DFT results

According to DFT-r2SCAN, niobium nitride (Fm-3m, no. 225) (in tension along [211], other stresses relaxed) (remark: in r2SCAN the structure is unstable, or nearly so, even before it's strained) has a shortest Nb–N bond length at peak stress among bonds present in the unstrained crystal of 2.2 angstrom and a d$_{max}$(Nb–N) at peak stress over pairs that are neighbors at zero strain of 2.52 angstrom.